Simulation summary

When the etch step (*Ge)2(*GeH)SiF + HF(g) → (*Ge)2SiF2 + *GeH2 (HF breaking the Si-Ge dimer bond; Ge in place of three of the site's Si neighbours) on dimer-reconstructed Si(100)-(2×1) surface with each dimer atom capped by one H (1.18 nm² cell) is calculated with RPBE//r2SCAN+rVV10 (remark: not checked against measurements), the initial-state adsorption energy E_ads (negative values indicate binding) is -0.05 eV and the reaction energy ΔE_r from the isolated reactants to the product is -0.83 eV.
When a pair of neutral La and Bi atoms in vacuum (lowest electronic state found, spin-unrestricted) is calculated with scalar-relativistic r2SCAN, the N↑ − N↓ at 1 Å separation is 2, the N↑ − N↓ at 1.1 Å separation is 2, the N↑ − N↓ at 1.2 Å separation is 2, the N↑ − N↓ at 1.3 Å separation is 2, the N↑ − N↓ at 1.4 Å separation is 2 and the N↑ − N↓ at 1.5 Å separation is 2.
When the elementary step cyclo[CH2CH2CH2CH2CH2]* → cyclo[CH2CH2CH2CH2CH]* + H* on the Cu(111) surface is calculated with r2SCAN+rVV10//rev-vdW-DF2 (remark: the same calculation in rev-vdW-DF2 missed its lab check), the activation energy from the adsorbed reactant is 1.36 eV and the transition-state energy relative to the gas-phase reactant is 0.79 eV.
When Co on In's site in bixbyite In2O3 (space group Ia-3) (S6-symmetric In site, neutral) is calculated with PBEsol, the Co self-force constant along the softest principal axis is 20.2 eV/Å², the on-site IFC of Co (intermediate axis) is 22.0 eV/Å² and the largest eigenvalue of the on-site force-constant matrix of Co is 22.0 eV/Å².
We ran r2SCAN+rVV10 on rescaled rev-vdW-DF2 geometries on substitutional F at the Si site 2.5 Å below the Ni/Si-terminated NiSi(111) surface (axes b < a < c) (remark: the same calculation in rev-vdW-DF2 missed its lab check on pure metals) and found that its E_sub (F from HF(g) − ½H2(g), Si to Si(s)) is 2.73 eV and its energy of segregation from the corresponding site 4.9 Å deep to this site (negative if favorable) is 0.07 eV.
When the reaction [S]* + Mo(CO)6 → [S]Mo(CO)5* + CO at a full inhibitor layer of benzenethiol (bound by PhSH → C6H5* + S* + ½ H2; 2.0 per nm²) on clean (110) facet of Mo (1.54 nm² cell) is calculated with r2SCAN+rVV10 (remark: not checked against measurements; an unconfirmed saddle), the transition-state energy referenced to the reactants at infinite separation is -0.05 eV and the activation barrier relative to the adsorbed state is 0.46 eV.
We ran HSE06 on r2SCAN geometries on a Zn atom (with a share of the trapped electrons; neighbours O at 1.97, 2.04 and 2.07 Å; nearest metal Zn at 2.50 Å; 3.55 Å from the defect) at interstitial H (charge -1; as a hydroxyl; nearest metals Ga at 2.3 Å, Zn at 2.4 Å, Zn at 2.5 Å, Zn at 2.6 Å and Zn at 2.6 Å) in a-In–Ga–Zn–O with cation ratio In:Ga:Zn = 1:3:6 (remark: such values missed their lab check; a learned potential made the glass; metals trap two of the electrons, and in HSE06 such forms are almost never as stable as charge +1; includes a lasting rearrangement of the glass) and found that its ⁶⁷Zn quadrupolar coupling constant C_Q is 14.7 MHz and its quadrupolar asymmetry is 0.87.
When gaseous Si(SiH3)F3⁻ (doublet, anion of: trifluoro(silyl)silane) is calculated with ωB97X-D3(BJ) (remark: the ion is at best metastable), the energy of zero-point vibrations is 0.856 eV, the lowest harmonic frequency is 100 cm-1 and the highest harmonic vibrational frequency is 2131 cm-1.